Simulation summary

monoclinic HfO2 in P21/c, interstitial Co, charge 0, spin 1/2, about C1 symmetry, nucleus: Hf with 7 O at 2.10 to 2.26 Å and 1 Co at 2.75 Å, 2.75 Å from the atom with the most spin
functional: r2SCAN on HSE06 geometries
remark: hardly checked against measurements for such a metal; the orbital term is left out, and may be large; the isotropic part lacks core polarization
isotropic hyperfine coupling constant of ¹⁷⁷Hf: -2.52 MHz
¹⁷⁷Hf anisotropic hyperfine parameter b (A∥ = a + 2b): -2.96 MHz